DFT results

Q: What does r2SCAN meta-GGA give for W4BC (space group No. 13) ((100) biaxial strain, ε = +1.5%)?
A: The lattice constant a is 4.663 Å, the lattice constant b is 6.214 Å, the lattice constant c is 5.374 Å, the density is 16.17 g/cm³, the mean distance to the nearest neighbour is 2.135 Å and the shortest distance from W to its first shell of neighbours is 2.117 Å.